Relaxed structures from a DFT study of the reaction O-AlH2(NMe3)* + O3 → O-AlH(NMe3)(OOOH)* (oxidant's insertion; following O-H* + AlH3(NMe3) → O-AlH2(NMe3)* + H2; the grafted Al is bonded to one O of the surface) on α-cristobalite SiO2(101) with 4.9 single silanols per nm²

They can include metastable forms and reference structures, such as a clean host or a free molecule. Learned potentials proposed many of the starting structures, and made any amorphous part.

A slab (AlC3H26NO67Si32), relaxed in r2SCAN+rVV10 with the first 40 atoms held:
130
Lattice="12.8567 0 0 -2.0524 12.6918 0 0 0 25" pbc="T T F"
H 7.08 2.814 6
H 3.353 5.987 6
H -0.375 9.16 6
H 8.755 12.333 6
H 1.73 0.184 6.474
H 10.859 3.357 6.474
H 7.132 6.53 6.474
H 3.405 9.703 6.474
O 5.86 1.102 7.332
O 2.133 4.275 7.332
O 11.262 7.448 7.332
O 7.535 10.621 7.332
Si 6.589 2.542 7.355
Si 2.862 5.715 7.355
Si -0.866 8.888 7.355
Si 8.264 12.061 7.355
Si 2.254 0.294 7.843
O 9.266 0.518 7.774
Si 11.383 3.467 7.843
O 5.539 3.691 7.774
Si 7.656 6.64 7.843
O 1.812 6.864 7.774
Si 3.929 9.813 7.843
O 10.942 10.037 7.774
O 0 2.816 7.898
O 9.129 5.989 7.898
O 5.402 9.162 7.898
O 1.675 12.335 7.898
Si 5.232 0.017 8.345
O 2.383 1.84 8.29
Si 1.505 3.19 8.345
O 11.512 5.013 8.29
Si 10.634 6.363 8.345
O 7.785 8.186 8.29
Si 6.907 9.536 8.345
O 4.058 11.358 8.29
O 7.806 2.577 8.414
O 4.078 5.75 8.414
O 0.351 8.923 8.414
O 9.48 12.096 8.414
Si 1.645 8.064 8.844
Si 10.779 11.239 8.846
Si 9.108 1.72 8.854
O 10.409 2.677 8.863
Si 5.378 4.894 8.857
O 6.681 5.847 8.864
O 2.953 9.013 8.867
O -0.774 12.192 8.865
O 5.266 0.658 9.825
O 1.541 3.829 9.825
O 10.673 7.009 9.821
O 6.92 10.133 9.849
O 1.391 7.464 10.32
O 10.559 10.66 10.336
O 8.948 1.152 10.359
O 5.189 4.344 10.366
O 0.141 2.113 11.228
O 9.243 5.319 11.22
O 1.819 11.636 11.216
Si 4.628 0.373 11.277
Si 0.897 3.544 11.269
Si 10.018 6.739 11.263
O 5.506 8.497 11.35
Si 6.311 9.901 11.327
O 3.594 1.562 11.642
O -0.148 4.721 11.632
O 8.996 7.932 11.621
O 5.318 11.122 11.684
Si 1.935 7.637 11.828
Si -1.741 10.833 11.843
Si 9.444 1.359 11.889
Si 5.681 4.524 11.9
O 3.401 6.984 11.954
O -0.272 10.19 11.983
O 10.917 0.744 12.134
O 7.162 3.916 12.1
O 2.088 9.19 12.236
O 9.553 2.925 12.276
O 5.781 6.075 12.345
Si 1.266 10.589 12.329
O -1.614 12.389 12.261
O 5.795 0.404 12.395
Si 12.473 1.082 12.37
O 2.057 3.565 12.396
Si 8.703 4.294 12.36
O 11.188 6.745 12.382
Si 4.892 7.423 12.403
O 7.503 9.91 12.427
Si -0.362 5.871 12.749
O 8.402 0.586 12.847
Si 3.379 2.708 12.765
O 4.656 3.694 12.839
O 0.919 6.856 12.824
Si 8.832 9.055 12.78
O 10.102 10.058 12.836
Si 5.076 12.278 12.797
O -0.139 1.755 13.837
O 8.883 5.006 13.818
O 1.438 11.226 13.777
O 4.957 8.009 13.912
H 0.782 1.752 14.137
O 3.013 2.039 14.206
H 9.783 5.021 14.169
O -0.7 5.193 14.194
H 8.494 7.403 14.239
O 8.711 8.343 14.234
H 4.247 8.574 14.249
H -0.356 4.307 14.35
H -0.318 9.08 14.328
O 4.771 11.653 14.26
H 3.559 1.313 14.526
H 5.498 11.214 14.725
H -0.894 11.299 15.027
H 0.718 8.058 15.347
Al 2.055 10.771 15.337
C -0.085 8.793 15.352
H 3.006 9.473 15.384
O 6.978 10.382 15.634
H -0.981 8.359 15.805
O 6.576 9.266 16.103
N 0.343 9.989 16.115
C -0.728 11.009 16.063
H 2.289 12.017 16.302
H -1.655 10.604 16.478
H -0.418 11.883 16.636
O 7.405 8.594 16.754
H 1.383 8.852 17.545
C 0.599 9.608 17.518
H -0.31 9.203 17.972
H 0.926 10.486 18.075

A slab (AlC3H26NO64Si32), relaxed in r2SCAN+rVV10 with the first 40 atoms held:
127
Lattice="12.8567 0 0 -2.0524 12.6918 0 0 0 25" pbc="T T F"
H 7.08 2.814 6
H 3.353 5.987 6
H -0.375 9.16 6
H 8.755 12.333 6
H 1.73 0.184 6.474
H 10.859 3.357 6.474
H 7.132 6.53 6.474
H 3.405 9.703 6.474
O 5.86 1.102 7.332
O 2.133 4.275 7.332
O 11.262 7.448 7.332
O 7.535 10.621 7.332
Si 6.589 2.542 7.355
Si 2.862 5.715 7.355
Si -0.866 8.888 7.355
Si 8.264 12.061 7.355
Si 2.254 0.295 7.843
O 9.267 0.518 7.774
Si 11.383 3.467 7.843
O 5.539 3.691 7.774
Si 7.656 6.64 7.843
O 1.812 6.864 7.774
Si 3.929 9.813 7.843
O 10.941 10.037 7.774
O 0 2.816 7.898
O 9.129 5.989 7.898
O 5.402 9.162 7.898
O 1.675 12.335 7.898
Si 5.232 0.017 8.345
O 2.383 1.84 8.29
Si 1.505 3.19 8.345
O 11.512 5.013 8.29
Si 10.634 6.363 8.345
O 7.785 8.186 8.29
Si 6.907 9.536 8.345
O 4.058 11.358 8.29
O 7.806 2.577 8.414
O 4.078 5.75 8.414
O 0.351 8.923 8.414
O 9.481 12.096 8.414
Si 1.646 8.064 8.844
Si 10.778 11.239 8.843
Si 9.108 1.719 8.852
O 10.408 2.677 8.863
Si 5.377 4.893 8.856
O 6.682 5.847 8.864
O 2.953 9.014 8.867
O -0.774 12.192 8.865
O 5.273 0.657 9.827
O 1.544 3.832 9.824
O 10.653 7.003 9.827
O 6.927 10.138 9.845
O 1.397 7.463 10.321
O 10.557 10.659 10.331
O 8.95 1.136 10.351
O 5.186 4.34 10.364
O 0.138 2.12 11.221
O 1.832 11.633 11.217
Si 4.638 0.371 11.281
Si 0.899 3.548 11.267
O 9.244 5.326 11.261
Si 10.018 6.746 11.284
O 5.527 8.48 11.332
Si 6.317 9.892 11.319
O 3.604 1.557 11.646
O -0.141 4.727 11.632
O 9.005 7.943 11.662
O 5.309 11.103 11.677
Si 1.944 7.637 11.829
Si -1.728 10.84 11.83
Si 9.453 1.345 11.877
Si 5.687 4.513 11.897
O 3.411 6.984 11.956
O -0.263 10.186 11.959
O 10.927 0.729 12.122
O 7.163 3.892 12.086
O 2.098 9.19 12.235
O -1.59 12.397 12.24
O 9.559 2.91 12.254
O 5.791 6.064 12.34
Si 1.27 10.585 12.324
O 5.805 0.397 12.402
Si 12.48 1.08 12.358
O 2.06 3.561 12.392
Si 8.701 4.273 12.374
O 11.204 6.754 12.386
Si 4.907 7.416 12.392
O 7.502 9.918 12.425
O 8.414 0.564 12.836
Si 3.382 2.706 12.766
O 4.658 3.693 12.84
Si -0.351 5.874 12.753
O 0.932 6.857 12.827
Si 8.842 9.087 12.801
O 10.117 10.082 12.838
Si 5.085 12.263 12.786
O -0.136 1.748 13.829
O 1.421 11.221 13.774
O 8.845 4.927 13.855
O 4.989 8.025 13.892
H 0.786 1.752 14.127
O 3.011 2.038 14.207
H 9.742 5.048 14.188
O -0.679 5.196 14.199
H -0.363 4.297 14.339
H 4.241 8.514 14.262
O 8.754 8.459 14.291
H -0.359 9.074 14.291
O 4.788 11.631 14.255
H 8.154 7.719 14.424
H 3.551 1.307 14.525
H 5.46 11.062 14.641
H -0.933 11.322 14.942
C -0.188 8.806 15.332
Al 1.985 10.746 15.347
H 0.588 8.044 15.386
H 2.924 9.439 15.393
H -1.122 8.415 15.746
C -0.801 11.048 15.987
N 0.245 10.005 16.088
H 2.23 11.987 16.317
H 11.108 10.671 16.384
H -0.486 11.926 16.551
C 0.45 9.644 17.504
H 1.216 8.872 17.569
H -0.481 9.268 17.939
H 0.78 10.525 18.054

A slab (AlC3H26NO67Si32), relaxed in r2SCAN+rVV10 with the first 40 atoms held:
130
Lattice="12.8567 0 0 -2.0524 12.6918 0 0 0 25" pbc="T T F"
H 7.08 2.814 6
H 3.353 5.987 6
H -0.375 9.16 6
H 8.755 12.333 6
H 1.73 0.184 6.474
H 10.859 3.357 6.474
H 7.132 6.53 6.474
H 3.405 9.703 6.474
O 5.86 1.102 7.332
O 2.133 4.275 7.332
O 11.262 7.448 7.332
O 7.535 10.621 7.332
Si 6.589 2.542 7.355
Si 2.862 5.715 7.355
Si -0.866 8.888 7.355
Si 8.264 12.061 7.355
Si 2.254 0.295 7.843
O 9.267 0.518 7.774
Si 11.383 3.467 7.843
O 5.539 3.691 7.774
Si 7.656 6.64 7.843
O 1.812 6.864 7.774
Si 3.929 9.813 7.843
O 10.941 10.037 7.774
O 0 2.816 7.898
O 9.129 5.989 7.898
O 5.402 9.162 7.898
O 1.675 12.335 7.898
Si 5.232 0.017 8.345
O 2.383 1.84 8.29
Si 1.505 3.19 8.345
O 11.512 5.013 8.29
Si 10.634 6.363 8.345
O 7.785 8.186 8.29
Si 6.907 9.536 8.345
O 4.058 11.358 8.29
O 7.806 2.577 8.414
O 4.078 5.75 8.414
O 0.351 8.923 8.414
O 9.481 12.096 8.414
Si 1.646 8.063 8.846
Si 10.778 11.239 8.839
Si 9.109 1.72 8.854
O 10.408 2.678 8.863
Si 5.377 4.893 8.857
O 6.681 5.847 8.864
O 2.953 9.015 8.867
O -0.773 12.189 8.866
O 5.244 0.639 9.834
O 1.547 3.838 9.819
O 10.669 7.007 9.823
O 6.932 10.152 9.841
O 1.41 7.461 10.325
O 10.537 10.65 10.319
O 8.961 1.145 10.358
O 5.189 4.344 10.367
O 0.181 2.108 11.228
O 9.269 5.305 11.233
Si 4.649 0.389 11.314
Si 0.92 3.547 11.27
Si 10.033 6.73 11.274
O 5.55 8.473 11.303
Si 6.338 9.887 11.315
O 1.856 11.646 11.336
O -0.137 4.714 11.636
O 9.004 7.913 11.649
O 3.622 1.576 11.687
O 5.314 11.076 11.701
Si 1.951 7.633 11.836
Si -1.727 10.82 11.808
Si 9.481 1.347 11.882
Si 5.694 4.51 11.9
O -0.265 10.154 11.902
O 3.421 6.977 11.968
O 10.958 0.741 12.115
O 7.178 3.903 12.078
O 2.098 9.181 12.249
O -1.577 12.371 12.229
O 9.57 2.909 12.278
O 5.871 0.449 12.376
Si 12.517 1.068 12.362
O 2.084 3.587 12.386
Si 8.717 4.276 12.363
O 5.793 6.063 12.352
O 11.212 6.746 12.383
Si 4.923 7.424 12.359
O 7.52 9.898 12.417
Si 1.242 10.556 12.369
O 8.455 0.55 12.84
Si 3.39 2.725 12.811
Si -0.344 5.863 12.754
O 0.942 6.843 12.831
Si 8.854 9.057 12.789
O 10.123 10.058 12.821
Si 5.119 12.268 12.773
O 4.679 3.704 12.862
O -0.089 1.715 13.837
O 8.87 4.972 13.829
O 4.998 8.192 13.798
O 1.271 11.107 13.858
H 0.831 1.714 14.147
O 2.998 2.101 14.247
H 9.766 5.007 14.188
O -0.686 5.194 14.201
H -0.659 9.061 14.209
H 8.37 7.528 14.334
O 8.769 8.401 14.269
O 4.828 11.673 14.266
H -0.318 4.323 14.381
H 4.872 10.719 14.393
H 4.538 7.809 14.548
H 3.65 1.573 14.75
H -1.325 11.371 14.758
H 5.674 0.152 15.083
C -0.64 8.814 15.269
H 0.128 8.064 15.455
H 11.236 8.421 15.549
Al 1.444 10.753 15.534
O 5.109 0.796 15.559
C -1.37 11.068 15.802
H 2.533 9.657 15.91
H 10.494 10.663 16.015
N -0.337 10.033 16.059
H -1.169 11.932 16.433
O 1.357 12.226 16.52
O 4.739 0.024 16.725
C -0.327 9.694 17.499
H 0.434 8.936 17.683
H -1.306 9.306 17.796
H -0.092 10.588 18.074

A slab (AlC3H26NO67Si32), relaxed in r2SCAN+rVV10 with the first 40 atoms held:
130
Lattice="12.8567 0 0 -2.0524 12.6918 0 0 0 25" pbc="T T F"
H 7.08 2.814 6
H 3.353 5.987 6
H -0.375 9.16 6
H 8.755 12.333 6
H 1.73 0.184 6.474
H 10.859 3.357 6.474
H 7.132 6.53 6.474
H 3.405 9.703 6.474
O 5.86 1.102 7.332
O 2.133 4.275 7.332
O 11.262 7.448 7.332
O 7.535 10.621 7.332
Si 6.589 2.542 7.355
Si 2.862 5.715 7.355
Si -0.866 8.888 7.355
Si 8.264 12.061 7.355
Si 2.254 0.295 7.843
O 9.267 0.518 7.774
Si 11.383 3.467 7.843
O 5.539 3.691 7.774
Si 7.656 6.64 7.843
O 1.812 6.864 7.774
Si 3.929 9.813 7.843
O 10.941 10.037 7.774
O 0 2.816 7.898
O 9.129 5.989 7.898
O 5.402 9.162 7.898
O 1.675 12.335 7.898
Si 5.232 0.017 8.345
O 2.383 1.84 8.29
Si 1.505 3.19 8.345
O 11.512 5.013 8.29
Si 10.634 6.363 8.345
O 7.785 8.186 8.29
Si 6.907 9.536 8.345
O 4.058 11.358 8.29
O 7.806 2.577 8.414
O 4.078 5.75 8.414
O 0.351 8.923 8.414
O 9.481 12.096 8.414
Si 1.645 8.063 8.846
Si 10.776 11.239 8.842
Si 9.109 1.72 8.854
O 10.408 2.678 8.863
Si 5.376 4.892 8.858
O 6.681 5.847 8.865
O 2.953 9.014 8.867
O -0.774 12.188 8.866
O 5.247 0.651 9.833
O 1.543 3.845 9.814
O 10.671 7.006 9.823
O 6.943 10.145 9.842
O 1.41 7.458 10.324
O 10.525 10.656 10.324
O 8.962 1.148 10.361
O 5.185 4.342 10.368
O 0.181 2.104 11.216
O 9.266 5.302 11.226
Si 4.643 0.364 11.305
Si 0.918 3.546 11.263
Si 10.035 6.725 11.272
O 5.557 8.463 11.302
Si 6.349 9.876 11.315
O 1.847 11.621 11.254
O -0.14 4.708 11.635
O 9.009 7.911 11.648
O 3.613 1.536 11.72
O 5.324 11.065 11.692
Si 1.949 7.628 11.837
Si -1.738 10.818 11.814
Si 9.471 1.35 11.888
Si 5.688 4.497 11.902
O -0.275 10.151 11.888
O 3.423 6.981 11.968
O 10.95 0.747 12.13
O 7.175 3.9 12.076
O 2.092 9.179 12.245
O -1.589 12.371 12.238
O 9.563 2.911 12.289
Si 1.237 10.556 12.317
O 5.847 0.386 12.388
Si 12.512 1.074 12.358
O 2.093 3.586 12.364
Si 8.712 4.28 12.361
O 5.782 6.048 12.365
O 11.211 6.735 12.384
Si 4.926 7.417 12.358
O 7.526 9.89 12.423
O 8.435 0.554 12.838
Si 3.381 2.711 12.818
Si -0.345 5.856 12.757
O 0.942 6.836 12.831
Si 8.858 9.046 12.798
O 10.123 10.055 12.835
Si 5.118 12.244 12.776
O 4.679 3.678 12.86
O -0.078 1.738 13.825
O 8.869 4.991 13.821
O 5.009 8.19 13.796
O 1.284 11.166 13.779
H 0.857 1.808 14.083
H 9.764 5.01 14.184
O -0.686 5.175 14.198
O 2.937 2.14 14.26
H 8.466 7.457 14.304
O 8.757 8.374 14.268
O 4.891 11.601 14.265
H -0.335 4.293 14.356
H 4.999 10.647 14.352
H 4.689 7.731 14.575
H 3.493 1.549 14.825
H -0.659 9.542 14.784
H -1.088 11.904 14.765
Al 1.744 11.255 15.422
H 6.582 0.175 15.619
O 4.016 0.287 15.806
C -0.511 9.553 15.863
C -1.005 11.921 15.85
O 6.214 0.971 16.056
H 0.229 8.8 16.137
H 2.74 10.199 16.055
H 1.4 0.209 16.169
N -0.027 10.892 16.279
H 10.874 11.716 16.293
H -1.463 9.329 16.352
O 5.112 0.443 16.758
C 0.13 10.936 17.748
H 0.506 11.917 18.037
H 0.844 10.174 18.056
H -0.833 10.755 18.235

A slab (AlC3H26NO67Si32), relaxed in r2SCAN+rVV10 with the first 40 atoms held:
130
Lattice="12.8567 0 0 -2.0524 12.6918 0 0 0 25" pbc="T T F"
H 7.08 2.814 6
H 3.353 5.987 6
H -0.375 9.16 6
H 8.755 12.333 6
H 1.73 0.184 6.474
H 10.859 3.357 6.474
H 7.132 6.53 6.474
H 3.405 9.703 6.474
O 5.86 1.102 7.332
O 2.133 4.275 7.332
O 11.262 7.448 7.332
O 7.535 10.621 7.332
Si 6.589 2.542 7.355
Si 2.862 5.715 7.355
Si -0.866 8.888 7.355
Si 8.264 12.061 7.355
Si 2.254 0.295 7.843
O 9.267 0.518 7.774
Si 11.383 3.467 7.843
O 5.539 3.691 7.774
Si 7.656 6.64 7.843
O 1.812 6.864 7.774
Si 3.929 9.813 7.843
O 10.941 10.037 7.774
O 0 2.816 7.898
O 9.129 5.989 7.898
O 5.402 9.162 7.898
O 1.675 12.335 7.898
Si 5.232 0.017 8.345
O 2.383 1.84 8.29
Si 1.505 3.19 8.345
O 11.512 5.013 8.29
Si 10.634 6.363 8.345
O 7.785 8.186 8.29
Si 6.907 9.536 8.345
O 4.058 11.358 8.29
O 7.806 2.577 8.414
O 4.078 5.75 8.414
O 0.351 8.923 8.414
O 9.481 12.096 8.414
Si 1.645 8.063 8.849
Si 10.779 11.239 8.841
Si 9.109 1.721 8.851
O 10.408 2.678 8.863
Si 5.377 4.894 8.859
O 6.681 5.847 8.864
O 2.954 9.013 8.866
O -0.774 12.192 8.865
O 5.233 0.614 9.849
O 1.539 3.848 9.814
O 10.663 7.013 9.82
O 6.953 10.147 9.837
O 1.402 7.471 10.331
O 10.556 10.646 10.322
O 8.952 1.154 10.357
O 5.188 4.355 10.374
O 0.153 2.137 11.223
O 9.23 5.334 11.225
Si 4.624 0.38 11.329
Si 0.898 3.573 11.261
Si 10.008 6.754 11.264
O 5.499 8.5 11.281
Si 6.314 9.899 11.292
O 1.801 11.657 11.378
O -0.157 4.743 11.618
O 8.983 7.947 11.622
O 5.309 11.122 11.616
O 3.621 1.594 11.687
Si -1.752 10.838 11.827
Si 9.461 1.374 11.881
Si 5.674 4.539 11.911
Si 1.92 7.651 11.851
O 3.39 6.991 11.989
O -0.299 10.17 11.996
O 10.934 0.767 12.125
O 7.155 3.937 12.116
O -1.604 12.4 12.213
O 9.545 2.937 12.268
O 2.071 9.196 12.265
O 5.834 0.424 12.412
Si 12.494 1.096 12.358
O 2.067 3.613 12.372
Si 8.7 4.308 12.368
O 5.764 6.097 12.355
O 11.176 6.762 12.383
Si 4.89 7.456 12.354
O 7.462 9.898 12.429
Si 1.218 10.568 12.441
Si 5.115 12.268 12.736
O 8.423 0.582 12.832
Si 3.368 2.748 12.797
Si -0.379 5.88 12.751
O 0.905 6.859 12.837
Si 8.812 9.071 12.781
O 10.055 10.104 12.815
O 4.652 3.73 12.869
O -0.109 1.745 13.831
O 8.887 5.008 13.829
O 4.974 8.252 13.781
O 1.306 11.112 13.925
H 0.811 1.749 14.14
O 2.938 2.128 14.23
H 9.791 5.033 14.171
O -0.739 5.187 14.18
O 8.722 8.386 14.245
H 5.022 10.588 14.214
O 4.913 11.548 14.194
H 8.448 7.463 14.28
H -0.795 9.227 14.324
H -0.359 4.321 14.362
H 4.544 7.861 14.545
H -1.383 11.638 14.61
H 3.475 1.486 14.716
H 3.711 12.041 15.286
C -0.88 9.092 15.401
H 10.958 8.768 15.629
H -0.163 8.339 15.727
Al 1.336 10.905 15.657
C -1.549 11.406 15.659
H 10.282 11.047 15.792
N -0.584 10.37 16.089
O 3.122 11.917 16.077
O 4.358 0.44 16.207
H 1.965 9.538 16.195
H -1.388 12.307 16.246
O 1.012 12.552 16.371
C -0.702 10.165 17.548
H 11.141 9.839 17.8
H 0.013 9.405 17.858
H -0.48 11.101 18.059

A slab (AlC3H26NO67Si32), relaxed in r2SCAN+rVV10 with the first 40 atoms held:
130
Lattice="12.8567 0 0 -2.0524 12.6918 0 0 0 25" pbc="T T F"
H 7.08 2.814 6
H 3.353 5.987 6
H -0.375 9.16 6
H 8.755 12.333 6
H 1.73 0.184 6.474
H 10.859 3.357 6.474
H 7.132 6.53 6.474
H 3.405 9.703 6.474
O 5.86 1.102 7.332
O 2.133 4.275 7.332
O 11.262 7.448 7.332
O 7.535 10.621 7.332
Si 6.589 2.542 7.355
Si 2.862 5.715 7.355
Si -0.866 8.888 7.355
Si 8.264 12.061 7.355
Si 2.254 0.294 7.843
O 9.266 0.518 7.774
Si 11.383 3.467 7.843
O 5.539 3.691 7.774
Si 7.656 6.64 7.843
O 1.812 6.864 7.774
Si 3.929 9.813 7.843
O 10.942 10.037 7.774
O 0 2.816 7.898
O 9.129 5.989 7.898
O 5.402 9.162 7.898
O 1.675 12.335 7.898
Si 5.232 0.017 8.345
O 2.383 1.84 8.29
Si 1.505 3.19 8.345
O 11.512 5.013 8.29
Si 10.634 6.363 8.345
O 7.785 8.186 8.29
Si 6.907 9.536 8.345
O 4.058 11.358 8.29
O 7.806 2.577 8.414
O 4.078 5.75 8.414
O 0.351 8.923 8.414
O 9.48 12.096 8.414
Si 1.648 8.063 8.849
Si 10.776 11.239 8.843
Si 9.109 1.718 8.853
O 10.407 2.678 8.864
Si 5.377 4.892 8.856
O 6.681 5.846 8.864
O 2.952 9.018 8.865
O -0.774 12.19 8.866
O 5.25 0.657 9.83
O 1.54 3.847 9.814
O 10.649 7.001 9.828
O 6.941 10.165 9.829
O 1.437 7.464 10.333
O 10.539 10.66 10.329
O 8.96 1.129 10.352
O 5.186 4.33 10.36
O 0.157 2.134 11.226
Si 4.645 0.391 11.304
Si 0.904 3.571 11.262
O 9.253 5.347 11.301
Si 10.03 6.765 11.297
O 5.538 8.502 11.297
Si 6.33 9.914 11.297
O 1.84 11.652 11.272
O -0.139 4.745 11.632
O 3.616 1.573 11.7
O 9.022 7.966 11.67
O 5.307 11.111 11.653
Si 1.981 7.644 11.845
Si -1.726 10.835 11.82
Si 9.469 1.347 11.876
Si 5.705 4.508 11.886
O -0.264 10.167 11.912
O 3.455 7.012 12.001
O 10.945 0.734 12.127
O 7.176 3.872 12.068
O 9.579 2.914 12.238
O 2.117 9.202 12.241
O -1.575 12.395 12.225
O 5.829 6.063 12.308
Si 1.251 10.569 12.326
O 5.841 0.421 12.394
Si 12.502 1.084 12.354
O 2.078 3.604 12.369
Si 8.707 4.267 12.382
O 11.226 6.782 12.388
Si 4.972 7.428 12.376
O 7.513 9.948 12.396
O 8.426 0.578 12.845
Si 3.384 2.748 12.794
Si -0.334 5.895 12.757
O 0.961 6.862 12.833
Si 8.84 9.115 12.804
Si 5.11 12.257 12.774
O 4.68 3.714 12.856
O 10.132 10.089 12.85
O -0.098 1.735 13.831
O 1.309 11.16 13.8
O 8.815 4.862 13.888
O 5.16 8.016 13.88
H 0.837 1.823 14.078
H 4.887 8.92 14.072
O 2.969 2.158 14.246
H 9.696 5.086 14.208
O -0.671 5.214 14.198
O 4.905 11.481 14.186
O 8.702 8.504 14.296
H -0.327 4.329 14.352
H 7.901 8.003 14.481
H 3.568 1.562 14.743
H -0.963 12.042 14.819
H -0.657 9.679 14.985
H 4.826 12.017 14.991
Al 1.863 11.247 15.408
O 4.339 0.291 15.609
C -0.83 12.132 15.895
H 1.634 0.422 16.126
H 6.56 1.504 16.067
C -0.456 9.749 16.053
H 2.801 10.192 16.11
H 0.258 8.977 16.342
O 6.494 0.587 16.381
N 0.112 11.086 16.359
H -1.797 12.013 16.392
H -1.392 9.607 16.6
O 5.116 0.52 16.786
C 0.331 11.217 17.815
H 0.761 12.195 18.028
H 1.022 10.443 18.146
H -0.618 11.114 18.349
